Relaxed structures from a DFT study of Mn on B's site at the P core of the 30° Shockley partial in BP (F-43m)

They can include metastable forms and reference structures, such as a clean host or a free molecule. Learned potentials proposed many of the starting structures, and made any amorphous part.

The defect in the dipole's cell (B287MnP288, net moment 4 μB), relaxed in r2SCAN:
576
Lattice="17.1489 -15.7539 0.7958 16.2748 15.7539 -0.6512 0 0 12.8304" pbc="T T T"
P 10.002 7.534 -0.247
B 11.872 8.186 -0.155
B 22.957 8.186 -0.187
P 13.765 4.904 -0.102
P 19.324 4.904 -0.081
B 15.618 5.558 -0.081
B 21.156 5.564 -0.123
P 15.597 7.522 -0.093
P 21.126 7.511 -0.131
B 17.449 8.175 -0.088
P 17.445 10.138 -0.067
P 11.886 10.164 -0.136
B 13.758 10.806 -0.076
B 19.29 10.79 -0.082
P 17.542 2.287 -0.014
B 13.816 2.939 -0.049
B 19.374 2.947 -0.038
P 13.808 12.774 -0.013
P 19.329 12.751 -0.033
B 15.681 13.43 0.012
P 10.339 -0.388 0.141
P 15.796 -0.333 0.084
B 12.13 0.305 0.072
B 17.623 0.324 0.065
B 10.381 -2.374 0.235
B 21.474 -2.277 0.212
Mn 8.577 -5.413 0.349
P 23.421 -5.549 0.361
B 25.289 -4.864 0.45
P 8.597 -3.169 0.364
P 25.293 -2.859 0.407
P 6.427 -5.637 0.513
B 4.896 -2.353 0.575
B 27.208 -2.251 0.729
P 4.954 -0.36 0.705
B 3.173 0.329 0.787
P 32.962 -0.336 0.925
B 31.148 0.337 0.969
P 3.363 2.306 0.957
B 5.266 2.942 1.031
P 27.366 -0.28 1.089
P 5.306 4.915 1.101
B 27.6 3.03 1.227
P 27.622 4.973 1.257
B 7.187 5.546 1.255
B 9.067 8.209 1.323
P 9.141 2.224 1.427
P 25.769 2.403 1.412
P 10.958 4.894 1.423
B 23.933 5.622 1.377
P 23.915 7.566 1.388
B 10.999 2.919 1.487
B 22.142 2.973 1.506
P 16.553 4.904 1.533
P 22.102 4.932 1.468
B 12.819 5.556 1.482
B 18.397 5.558 1.524
P 12.806 7.529 1.465
P 18.37 7.516 1.514
B 14.668 8.179 1.506
B 20.211 8.172 1.491
P 14.675 10.148 1.53
P 20.157 10.128 1.537
B 16.533 10.8 1.55
P 7.675 -0.578 1.596
B 20.409 0.336 1.642
P 14.763 2.286 1.58
P 20.317 2.3 1.565
B 16.604 2.942 1.578
P 16.58 12.766 1.605
B 18.437 13.424 1.598
B 16.824 -12.771 1.746
P 13.033 -0.343 1.711
P 18.579 -0.328 1.672
P 24.077 -0.27 1.668
B 9.382 0.269 1.71
B 14.86 0.324 1.679
P 14.968 -13.432 1.753
P 16.87 -10.807 1.804
B 18.731 -10.155 1.822
P 18.75 -8.187 1.846
B 15.044 -7.528 1.841
P 15.037 -5.569 1.832
B 16.879 -4.912 1.82
P 16.832 -2.949 1.774
B 13.126 -2.303 1.788
B 18.673 -2.291 1.772
B 13.19 -10.135 1.852
P 13.198 -8.181 1.87
B 20.612 -7.536 1.888
P 20.608 -5.564 1.87
B 11.395 -4.925 1.923
B 22.466 -4.9 1.93
P 11.307 -2.978 1.852
P 22.434 -2.926 1.864
B 24.285 -2.229 1.922
P 24.353 -8.214 2.029
B 9.504 -7.557 1.986
B 7.646 -2.481 1.964
B 25.763 0.542 1.986
P 26.23 -5.551 2.096
P 5.789 -3.041 2.138
P 9.618 -5.614 2.22
B 5.691 -4.977 2.161
B 28.111 -4.921 2.252
P 28.15 -2.947 2.32
B 6.029 0.278 2.278
B 30.051 -2.312 2.394
P 2.262 -0.344 2.374
B 0.446 0.332 2.418
P 30.242 -0.332 2.558
B 28.464 0.341 2.634
P 6.216 2.247 2.627
P 28.514 2.336 2.775
B 8.131 2.858 2.939
P 8.132 4.863 2.902
B 26.705 5.613 2.889
B 24.84 3.121 2.979
P 24.841 5.022 2.975
B 10.003 5.544 2.991
P 10.001 7.535 2.961
B 22.992 8.188 3.021
P 11.959 2.271 3.14
P 23.057 2.339 3.114
P 13.763 4.903 3.106
P 19.336 4.91 3.126
B 15.616 5.558 3.127
B 21.174 5.573 3.084
P 15.596 7.522 3.115
P 21.149 7.527 3.077
B 11.871 8.188 3.054
B 17.447 8.176 3.122
P 11.883 10.167 3.075
B 13.755 10.807 3.136
B 19.272 10.793 3.145
B 23.092 0.359 3.219
P 17.55 2.29 3.193
B 13.81 2.938 3.16
B 19.384 2.949 3.168
P 17.435 10.14 3.153
P 13.802 12.776 3.201
P 19.34 12.757 3.176
B 15.674 13.431 3.225
P 17.726 -13.438 3.338
P 15.813 -0.331 3.288
P 21.307 -0.314 3.281
B 12.069 0.31 3.301
B 17.644 0.327 3.269
B 14.075 -12.759 3.384
B 19.6 -12.778 3.363
P 14.105 -10.799 3.436
P 19.652 -10.812 3.427
B 15.955 -10.147 3.419
P 15.969 -8.185 3.441
B 17.821 -7.531 3.446
P 17.813 -5.567 3.434
P 14.066 -2.958 3.395
P 19.619 -2.947 3.401
B 15.896 -2.294 3.368
B 21.463 -2.277 3.423
P 10.234 -0.379 3.373
B 21.526 -10.169 3.487
P 21.549 -8.193 3.507
B 12.279 -7.533 3.489
P 12.311 -5.578 3.498
B 14.134 -4.918 3.45
B 19.664 -4.913 3.454
B 10.355 -2.333 3.454
P 10.438 -8.208 3.559
B 23.418 -7.54 3.599
P 23.424 -5.55 3.567
P 8.539 -3 3.602
P 25.305 -2.871 3.608
P 6.701 -5.62 3.692
B 8.546 -4.949 3.68
B 25.294 -4.87 3.654
B 4.925 -2.35 3.785
B 27.232 -2.263 3.918
P 5.071 -0.374 3.889
B 25.799 0.536 3.874
B 3.242 0.321 3.966
P 27.477 -0.294 4.187
P 32.939 -0.336 4.156
B 31.121 0.336 4.203
P 3.374 2.302 4.157
B 5.271 2.937 4.227
P 5.31 4.914 4.302
B 27.617 3.029 4.408
P 25.794 2.394 4.477
P 27.63 4.965 4.459
B 7.19 5.545 4.46
B 9.066 8.211 4.532
P 9.118 2.227 4.645
P 10.953 4.892 4.632
B 23.933 5.614 4.61
P 23.921 7.553 4.609
B 10.988 2.917 4.697
B 22.138 2.972 4.724
P 16.557 4.906 4.739
P 22.102 4.931 4.684
B 12.817 5.555 4.69
B 18.401 5.561 4.729
P 12.805 7.527 4.673
P 18.377 7.52 4.719
B 14.667 8.178 4.715
B 20.221 8.173 4.693
P 14.673 10.146 4.74
P 20.21 10.126 4.715
P 24.182 -0.266 4.764
P 14.766 2.286 4.784
P 20.314 2.3 4.782
B 16.607 2.944 4.784
B 16.528 10.799 4.76
P 16.583 12.765 4.81
B 18.442 13.425 4.802
P 13.047 -0.343 4.898
P 18.57 -0.327 4.897
B 14.869 0.323 4.873
B 20.392 0.335 4.873
P 14.962 -13.433 4.967
B 16.821 -12.771 4.958
P 16.869 -10.807 5.013
B 18.731 -10.153 5.031
P 15.051 -5.57 5.046
B 16.888 -4.913 5.034
P 11.3 -2.981 5.046
P 16.833 -2.95 4.985
B 13.124 -2.306 4.987
B 18.672 -2.291 4.983
B 9.275 0.277 4.982
B 13.195 -10.138 5.058
P 13.203 -8.185 5.079
P 18.752 -8.186 5.054
B 15.048 -7.529 5.051
B 20.614 -7.534 5.095
P 20.614 -5.561 5.077
B 11.335 -4.938 5.089
B 22.474 -4.896 5.135
P 22.446 -2.918 5.067
B 24.308 -2.223 5.113
P 24.353 -8.214 5.235
B 9.499 -7.562 5.17
P 9.495 -5.621 5.201
P 26.227 -5.548 5.306
B 5.779 -4.986 5.318
B 7.617 -2.424 5.265
P 5.79 -3.044 5.357
B 28.104 -4.916 5.465
P 28.14 -2.938 5.537
B 30.035 -2.307 5.609
P 2.29 -0.343 5.561
B 0.473 0.333 5.609
B 5.907 0.313 5.552
P 7.61 -0.534 5.665
P 30.156 -0.323 5.794
P 6.187 2.27 5.85
B 28.313 0.362 5.874
P 28.47 2.338 5.989
P 8.126 4.87 6.113
B 26.708 5.606 6.088
B 8.12 2.873 6.152
B 24.902 2.967 6.178
P 24.874 4.939 6.177
B 10.001 5.546 6.2
P 10.001 7.535 6.168
B 22.99 8.192 6.223
P 11.97 2.275 6.343
P 23.083 2.319 6.316
P 13.767 4.907 6.313
P 19.333 4.911 6.334
B 15.62 5.56 6.334
B 21.17 5.575 6.292
P 15.599 7.524 6.322
P 21.15 7.528 6.284
B 11.87 8.187 6.26
B 17.452 8.176 6.327
P 17.451 10.139 6.35
P 11.882 10.164 6.28
B 13.752 10.807 6.34
B 19.303 10.791 6.333
B 23.228 0.363 6.4
P 17.545 2.29 6.401
B 13.817 2.942 6.366
B 19.378 2.951 6.377
P 13.806 12.775 6.403
P 19.333 12.753 6.382
B 15.679 13.432 6.428
P 17.735 -13.438 6.542
P 15.796 -0.332 6.499
P 21.38 -0.315 6.469
B 12.129 0.312 6.487
B 17.625 0.326 6.48
B 14.054 -12.768 6.595
B 19.606 -12.779 6.566
P 14.1 -10.805 6.644
P 19.655 -10.813 6.632
B 15.953 -10.152 6.627
P 15.971 -8.189 6.648
P 17.826 -5.566 6.64
B 14.106 -4.918 6.64
P 14.056 -2.957 6.598
P 19.627 -2.944 6.607
B 15.889 -2.295 6.574
B 21.476 -2.278 6.627
P 10.335 -0.369 6.557
B 21.529 -10.172 6.693
P 21.549 -8.194 6.714
B 12.272 -7.538 6.692
B 17.824 -7.532 6.653
P 12.266 -5.582 6.68
B 19.673 -4.911 6.662
B 10.37 -2.344 6.652
P 10.429 -8.202 6.753
B 23.418 -7.54 6.806
P 23.421 -5.549 6.776
B 8.576 -5.024 6.788
P 8.58 -3.113 6.785
P 25.293 -2.859 6.823
P 6.714 -5.627 6.889
B 25.289 -4.864 6.865
B 4.898 -2.348 6.99
B 27.208 -2.251 7.144
P 4.952 -0.354 7.12
B 3.171 0.332 7.203
P 32.961 -0.335 7.341
B 31.147 0.337 7.385
P 3.362 2.309 7.373
B 5.262 2.95 7.447
P 27.365 -0.28 7.505
P 5.305 4.92 7.517
B 27.602 3.024 7.643
P 27.625 4.964 7.669
B 7.187 5.548 7.671
B 9.067 8.21 7.739
P 9.144 2.237 7.844
P 25.769 2.401 7.828
P 10.959 4.898 7.838
B 23.934 5.614 7.791
P 23.923 7.553 7.796
B 11.001 2.926 7.903
B 22.142 2.972 7.921
P 16.556 4.906 7.947
P 22.105 4.93 7.883
B 12.82 5.559 7.897
B 18.401 5.562 7.937
P 12.806 7.53 7.88
P 18.378 7.521 7.926
B 14.667 8.181 7.92
B 20.223 8.176 7.898
P 14.672 10.149 7.941
P 20.217 10.129 7.916
P 7.671 -0.538 8.009
P 14.763 2.287 7.995
P 20.319 2.3 7.98
B 16.606 2.944 7.993
B 16.527 10.8 7.957
P 16.579 12.767 8.018
B 18.437 13.426 8.01
P 13.031 -0.343 8.123
P 18.581 -0.327 8.086
P 24.077 -0.271 8.084
B 9.385 0.289 8.127
B 14.86 0.324 8.093
B 20.409 0.336 8.057
P 14.968 -13.433 8.169
B 16.825 -12.771 8.162
P 16.871 -10.808 8.22
B 18.732 -10.155 8.238
P 15.055 -5.57 8.233
B 16.89 -4.913 8.228
P 16.836 -2.949 8.187
B 13.123 -2.305 8.197
B 18.675 -2.291 8.186
B 13.193 -10.14 8.265
P 13.202 -8.187 8.28
P 18.752 -8.188 8.262
B 15.048 -7.53 8.253
B 20.614 -7.536 8.303
P 9.496 -5.618 8.343
P 20.611 -5.564 8.287
B 11.336 -4.937 8.287
B 22.468 -4.901 8.346
P 11.299 -2.979 8.254
P 22.435 -2.926 8.279
B 24.285 -2.229 8.338
P 24.353 -8.213 8.445
B 9.5 -7.56 8.376
B 7.645 -2.431 8.372
B 25.763 0.542 8.404
P 26.229 -5.55 8.513
B 5.79 -4.981 8.517
P 5.806 -3.037 8.544
B 28.109 -4.921 8.668
P 28.149 -2.947 8.736
B 6.024 0.294 8.693
B 30.05 -2.312 8.81
P 2.261 -0.342 8.789
B 0.446 0.333 8.834
P 30.241 -0.332 8.975
P 6.212 2.256 9.042
B 28.464 0.341 9.052
P 28.514 2.336 9.193
P 8.131 4.865 9.319
B 26.706 5.616 9.292
B 8.13 2.861 9.356
B 24.84 3.124 9.396
P 24.841 5.025 9.39
B 10.003 5.545 9.407
P 10.001 7.536 9.377
B 22.996 8.19 9.426
P 23.058 2.34 9.53
P 13.763 4.904 9.52
P 19.337 4.911 9.54
B 15.617 5.558 9.541
B 21.176 5.575 9.498
P 15.597 7.523 9.528
P 21.151 7.529 9.489
B 11.871 8.188 9.469
B 17.448 8.176 9.531
P 17.439 10.141 9.545
P 11.883 10.167 9.49
B 13.755 10.808 9.55
B 19.278 10.793 9.52
B 23.092 0.359 9.634
P 11.96 2.273 9.554
P 17.551 2.291 9.607
B 13.811 2.939 9.575
B 19.385 2.95 9.583
P 13.802 12.776 9.615
P 19.343 12.757 9.583
B 15.674 13.431 9.64
P 15.815 -0.33 9.702
P 21.307 -0.313 9.697
B 12.072 0.312 9.715
B 17.645 0.328 9.683
P 17.726 -13.437 9.754
B 14.075 -12.759 9.8
B 19.599 -12.777 9.78
P 19.652 -10.812 9.844
B 15.955 -10.147 9.834
P 17.814 -5.567 9.848
B 14.14 -4.917 9.825
P 14.069 -2.956 9.799
P 19.619 -2.947 9.816
B 15.898 -2.293 9.778
B 21.463 -2.277 9.838
P 10.238 -0.377 9.784
P 14.105 -10.799 9.852
B 21.526 -10.169 9.905
P 10.439 -8.203 9.949
P 15.969 -8.185 9.855
P 21.548 -8.192 9.924
B 12.283 -7.533 9.893
B 17.822 -7.531 9.861
P 12.324 -5.578 9.851
B 8.56 -4.951 9.91
B 19.664 -4.913 9.87
B 10.36 -2.331 9.859
B 23.418 -7.54 10.015
P 23.423 -5.55 9.984
P 8.544 -3.001 9.984
P 25.305 -2.871 10.024
P 6.717 -5.62 10.098
B 25.294 -4.87 10.07
B 4.928 -2.35 10.191
B 27.232 -2.262 10.334
P 5.073 -0.375 10.3
B 25.799 0.538 10.291
B 3.244 0.321 10.381
P 27.476 -0.293 10.604
P 32.939 -0.336 10.571
B 31.121 0.337 10.619
P 3.375 2.301 10.572
B 5.271 2.937 10.645
P 5.31 4.913 10.72
B 27.615 3.037 10.824
P 25.793 2.398 10.894
P 27.627 4.977 10.872
B 7.189 5.545 10.876
B 9.067 8.211 10.947
P 10.953 4.889 11.047
B 23.934 5.628 11.026
P 23.918 7.575 11.021
P 9.116 2.217 11.062
B 10.987 2.912 11.113
B 22.138 2.976 11.139
P 22.101 4.936 11.099
B 12.817 5.553 11.105
B 18.398 5.559 11.143
P 12.806 7.526 11.087
P 18.371 7.517 11.131
B 14.668 8.177 11.128
B 20.212 8.172 11.101
P 20.167 10.127 11.099
P 24.182 -0.265 11.18
P 14.767 2.287 11.199
P 20.314 2.301 11.197
B 16.607 2.944 11.198
P 16.555 4.905 11.153
P 14.677 10.146 11.15
B 16.536 10.799 11.166
P 16.585 12.765 11.222
B 18.444 13.423 11.213
P 9.653 -5.602 11.324
P 13.052 -0.34 11.311
P 18.57 -0.327 11.312
B 14.872 0.326 11.288
B 20.392 0.336 11.288
P 14.962 -13.432 11.384
B 16.82 -12.77 11.375
P 16.868 -10.806 11.43
B 18.73 -10.153 11.447
B 11.429 -4.925 11.436
B 16.878 -4.912 11.444
P 11.319 -2.976 11.445
P 16.83 -2.949 11.398
B 13.135 -2.3 11.396
B 18.67 -2.291 11.398
B 9.276 0.261 11.398
B 13.193 -10.133 11.472
P 13.2 -8.18 11.491
P 18.75 -8.185 11.47
B 15.045 -7.527 11.464
B 20.613 -7.533 11.512
P 15.037 -5.568 11.45
P 20.611 -5.56 11.494
P 22.445 -2.918 11.483
B 24.308 -2.222 11.529
B 9.51 -7.548 11.564
B 22.472 -4.895 11.551
P 24.353 -8.214 11.652
P 26.227 -5.548 11.722
B 5.709 -4.982 11.697
B 7.623 -2.468 11.669
P 5.782 -3.05 11.766
B 28.105 -4.916 11.88
P 28.14 -2.937 11.952
B 30.035 -2.306 12.025
P 2.291 -0.345 11.975
B 0.475 0.332 12.024
B 5.916 0.297 11.966
P 7.615 -0.57 12.073
P 30.155 -0.322 12.209
B 28.313 0.365 12.289
P 6.191 2.26 12.265
P 28.469 2.342 12.404
P 8.127 4.867 12.528
B 26.704 5.624 12.504
B 8.12 2.867 12.567
B 24.902 2.974 12.594
P 24.872 4.95 12.593
B 10.001 5.543 12.615
P 23.083 2.322 12.731
B 23.228 0.365 12.815
P 11.968 2.269 12.758
P 21.38 -0.314 12.884
P 17.735 -13.438 12.957
B 14.053 -12.765 13.01
B 19.607 -12.78 12.982
P 19.655 -10.814 13.048
B 15.95 -10.149 13.043
P 14.055 -2.956 13.014
P 19.624 -2.943 13.022
B 15.888 -2.296 12.99
P 14.097 -10.801 13.06
B 21.529 -10.173 13.109
P 15.967 -8.185 13.064
P 21.549 -8.194 13.13
B 12.274 -7.528 13.108
B 17.821 -7.531 13.069
P 12.262 -5.577 13.095
P 17.814 -5.565 13.056
B 14.101 -4.917 13.057
B 19.666 -4.91 13.077
P 10.429 -8.174 13.17
B 23.418 -7.54 13.222
